Computed values

PET-OMat-S (machine-learned potential) predicts that Sn4CuAuPd4 [Pm] has a formation energy of -0.36 eV per atom.

MACE-MPA-0 (machine-learned potential) gives V5CoSi2 [P-4m2] a formation energy of -0.47 eV per atom.

PBEsol predicts that Ga5N2As2Sb [R3m] has a formation energy of -0.01 eV per atom.

PET-OMat-S (machine-learned potential) predicts that Al4Ir5Hf [P4/mmm] has a formation energy of -0.97 eV per atom.

r2SCAN predicts that NaK3Cl8F4 [I4/mmm] has a formation energy of -1.51 eV per atom.

MS-PBEl gives CdSr2AsSb [Cmc2_1] (remark: doubtful: it includes the strain energy of another functional's geometry) a formation energy of -0.92 eV per atom.

PBEsol predicts that Ag2LuLaO6 [R32] has a formation energy of -1.72 eV per atom.

PBEsol gives Co3Fe2Mn3 [Pmm2] (remark: doubtful) a formation energy of -0.03 eV per atom.

AM05 gives HfZr3O8 [C2/m] (remark: doubtful: it includes the strain energy of another functional's geometry) a formation energy of -3.57 eV per atom.

PBEsol gives Al2Ga2Co3 [R-3m] a formation energy of -0.43 eV per atom.

LDA predicts that Hg3CdS4 [R3m] (remark: doubtful: it includes the strain energy of another functional's geometry) has a formation energy of -0.33 eV per atom.

HSE06 predicts that CdCu4Zr [F-43m] has a formation energy of -0.15 eV per atom.

HSE06 predicts that Hf4Ir3Au [Pm] has a formation energy of -0.94 eV per atom.

optB88-vdW gives Ge7Si [P-43m] (remark: doubtful: it includes the strain energy of another functional's geometry) a formation energy of 0.01 eV per atom.

SevenNet-0 (machine-learned potential) predicts that Hf4NiGa [P4/mcc] has a formation energy of -0.39 eV per atom.

Experiment gives BaWO4 (I41/a) a formation enthalpy of -2.942 eV/atom (298 K). TPSS predicts that tetragonal barium tungstate (remark: doubtful: it includes the strain energy of another functional's geometry) has a formation energy of -2.60 eV per atom.

SCAN+rVV10 gives CuKCs4O2Se [P4/mmm] a formation energy of -1.23 eV per atom.

HSE06 predicts that Sn3Si3N8 [Pm] (remark: doubtful: it includes the strain energy of another functional's geometry) has a formation energy of -0.35 eV per atom.

vdW-DF3-opt2 gives stannite copper cadmium tin sulfide a formation energy of -0.50 eV per atom.

r2SCAN gives CsMgIrCl6 [P312] a formation energy of -1.55 eV per atom.

optB88-vdW gives TiSrSb2 [R-3m] (remark: doubtful: it includes the strain energy of another functional's geometry) a formation energy of -0.71 eV per atom.

r2SCAN predicts that In5Zr4Al [P4/mmm] has a formation energy of -0.28 eV per atom.

vdW-DF-C09 predicts that Ti2S2TeSe [Pmc2_1] (remark: doubtful: it includes the strain energy of another functional's geometry) has a formation energy of -1.29 eV per atom.

r2SCAN+SOC gives In4Rb4As3P [P1] (remark: doubtful: it includes the strain energy of another functional's geometry) a formation energy of -0.56 eV per atom.